Calculated properties

Compound  Space group  System  Functional  Conduction-band effective mass [m_0]
HP1-SiS2  P21/c  -3.6% uniaxial strain along [001]  GLLB-SC  0.76
CMgN2  R-3m, rhombohedral  uniaxial [0001] strain of -2%  vdW-DF-cx  0.96
C22H12Se4  P-1, triclinic  -  PBEsol+D3(BJ)  1.96
O7P2Zn2  P21/c, monoclinic  -  DFT-PBEsol  0.42
AlGa7Se6Te2  P3m1, trigonal  uniaxial [1-100] strain of -1%  GLLB-SC  0.44
Ba3OP2Zn  P4/mmm, tetragonal  -  PBEsol+U  0.45
Bi4Lu2O9  C2/m, monoclinic  -  EV93  1.12
C4H6N2Se3  P21/c, monoclinic  lattice parameters set to C4H6N2S3 values  r²SCAN+D4  1.85